Computed values

r2SCAN shifted to the HSE06 gap gives Tl4LaNp3O12 [Im-3m, no. 229] an onset of direct absorption at 10 per μm of 3.10 eV, a direct absorption at 589 nm of 0.00 per μm and an efficiency of an ideal solar cell 0.5 μm thick by direct absorption of 4.4 %.
r2SCAN shifted to the HSE06 gap predicts that AlPuO3 [Pm-3m, no. 221] has an onset of direct absorption at 10 per μm of 2.86 eV, a direct absorption at 589 nm of 0.00 per μm and an efficiency of an ideal solar cell 0.5 μm thick by direct absorption of 6.3 %.
r2SCAN shifted to the HSE06 gap gives β-lead fluoride an onset of direct absorption at 10 per μm of 6.00 eV, a direct absorption at 589 nm of 0.00 per μm and an efficiency of an ideal solar cell 0.5 μm thick by direct absorption of 0.0 %.
r2SCAN shifted to the HSE06 gap gives K3Tl3OsO8 [C2/m, no. 12] an onset of direct absorption at 10 per μm of 1.41 eV and an efficiency of an ideal solar cell 0.5 μm thick by direct absorption of 30.7 %.
r2SCAN+rVV10 shifted to the HSE06 gap gives C26H10N4S4 [P-1] an onset of direct absorption at 10 per μm of 1.33 eV and an efficiency of an ideal solar cell 0.5 μm thick by direct absorption of 27.6 %.
r2SCAN+U shifted to the HSE06 gap predicts that cubic perovskite potassium cobalt fluoride has an onset of direct absorption at 10 per μm of 7.34 eV, a direct absorption at 589 nm of 0.00 per μm and an efficiency of an ideal solar cell 0.5 μm thick by direct absorption of 0.0 %.
r2SCAN shifted to the HSE06 gap predicts that RbCuH2 [Fd-3m, no. 227] has an onset of direct absorption at 10 per μm of 4.34 eV, a direct absorption at 589 nm of 0.00 per μm and an efficiency of an ideal solar cell 0.5 μm thick by direct absorption of 0.3 %.
r2SCAN+U shifted to the HSE06 gap predicts that CuCoPu2O8 [Cmmm, no. 65] has an onset of direct absorption at 10 per μm of 1.91 eV and an efficiency of an ideal solar cell 0.5 μm thick by direct absorption of 23.2 %.
r2SCAN shifted to the HSE06 gap gives HfNH [F-43m, no. 216] an onset of direct absorption at 10 per μm of 3.34 eV, a direct absorption at 589 nm of 0.00 per μm and an efficiency of an ideal solar cell 0.5 μm thick by direct absorption of 2.0 %.
r2SCAN shifted to the HSE06 gap gives elpasolite K2NaScF6 [Fm-3m, no. 225] an onset of direct absorption at 10 per μm of 9.43 eV, a direct absorption at 589 nm of 0.00 per μm and an efficiency of an ideal solar cell 0.5 μm thick by direct absorption of 0.0 %.
r2SCAN shifted to the HSE06 gap+SOC predicts that Cs2TlBiF6 [Fm-3m] has an onset of direct absorption at 10 per μm of 4.27 eV, a direct absorption at 589 nm of 0.00 per μm and an efficiency of an ideal solar cell 0.5 μm thick by direct absorption of 6.4 %.
r2SCAN shifted to the HSE06 gap gives ordered Sn0.5Ge0.5F3 [Fm-3m, no. 225] an onset of direct absorption at 10 per μm of 5.47 eV, a direct absorption at 589 nm of 0.00 per μm and an efficiency of an ideal solar cell 0.5 μm thick by direct absorption of 0.0 %.
r2SCAN shifted to the HSE06 gap gives Sr2RhTaO6 [Fm-3m, no. 225] an onset of direct absorption at 10 per μm of 4.83 eV, a direct absorption at 589 nm of 0.00 per μm and an efficiency of an ideal solar cell 0.5 μm thick by direct absorption of 0.6 %.
r2SCAN shifted to the HSE06 gap predicts that Cs2TlInF6 [Fm-3m] has an onset of direct absorption at 10 per μm of 5.84 eV, a direct absorption at 589 nm of 0.00 per μm and an efficiency of an ideal solar cell 0.5 μm thick by direct absorption of 0.0 %.
r2SCAN shifted to the HSE06 gap predicts that BaSbS2F [P4/nmm, no. 129] has an onset of direct absorption at 10 per μm of 1.10 eV, a direct absorption at 589 nm of 51 per μm and an efficiency of an ideal solar cell 0.5 μm thick by direct absorption of 23.6 %.
r2SCAN shifted to the HSE06 gap gives Mg4P6N12S [I-43m] an onset of direct absorption at 10 per μm of 7.19 eV, a direct absorption at 589 nm of 0.00 per μm and an efficiency of an ideal solar cell 0.5 μm thick by direct absorption of 0.0 %.
r2SCAN shifted to the HSE06 gap gives K4H3F [Pm-3m, no. 221] an onset of direct absorption at 10 per μm of 5.19 eV, a direct absorption at 589 nm of 0.00 per μm and an efficiency of an ideal solar cell 0.5 μm thick by direct absorption of 0.0 %.
r2SCAN shifted to the HSE06 gap predicts that CaCeReH6 [F-43m, no. 216] has an onset of direct absorption at 10 per μm of 2.90 eV, a direct absorption at 589 nm of 0.00 per μm and an efficiency of an ideal solar cell 0.5 μm thick by direct absorption of 3.4 %.
r2SCAN+U shifted to the HSE06 gap gives Ra2MnZrO6 [Fm-3m, no. 225] an onset of direct absorption at 10 per μm of 3.34 eV, a direct absorption at 589 nm of 0.00 per μm and an efficiency of an ideal solar cell 0.5 μm thick by direct absorption of 2.8 %.
r2SCAN shifted to the HSE06 gap predicts that Ba2PuZrO6 [Fm-3m, no. 225] has an onset of direct absorption at 10 per μm of 5.23 eV, a direct absorption at 589 nm of 0.00 per μm and an efficiency of an ideal solar cell 0.5 μm thick by direct absorption of 0.0 %.
r2SCAN shifted to the HSE06 gap gives K2HoPuO6 [Fm-3m, no. 225] an onset of direct absorption at 10 per μm of 3.20 eV, a direct absorption at 589 nm of 0.00 per μm and an efficiency of an ideal solar cell 0.5 μm thick by direct absorption of 2.9 %.
r2SCAN shifted to the HSE06 gap predicts that Cs2LiTlF6 [Fm-3m, no. 225] has an onset of direct absorption at 10 per μm of 5.97 eV, a direct absorption at 589 nm of 0.00 per μm and an efficiency of an ideal solar cell 0.5 μm thick by direct absorption of 0.0 %.
r2SCAN+rVV10 shifted to the HSE06 gap gives Cs2AgYBr6 [Fm-3m] an onset of direct absorption at 10 per μm of 5.17 eV, a direct absorption at 589 nm of 0.00 per μm and an efficiency of an ideal solar cell 0.5 μm thick by direct absorption of 0.0 %.
r2SCAN+U shifted to the HSE06 gap predicts that Cs2Ni2Mo3O12 [P213] has an onset of direct absorption at 10 per μm of 5.34 eV, a direct absorption at 589 nm of 0.00 per μm and an efficiency of an ideal solar cell 0.5 μm thick by direct absorption of 0.0 %.